ReMoS4 (Pm), 2D sheet, 2 monolayers | vdW-DF-cx | energy of cleavage 0.52 J/m^2